Simulation summary

| Formula | Symmetry | System | Method | Magnetization M [Bohr magnetons per atom] |
|---|---|---|---|---|
| Ni$_5$Si | Pmmn, no. 59 | - | MS-PBEl | 0.30 |
| Al$_2$Zn$_2$Fe$_3$Mn | Fmmm, no. 69 | - | PBEsol | 1.08 |
| FeLaSi$_2$(100) slab | Cmcm, no. 63 | 6.2 Å film | BEEF-vdW | 0.51 |
| In$_2$CoSc$_3$(110) slab | P4/mmm, no. 123 | 4.5 Å film | PBEsol | 0.00 |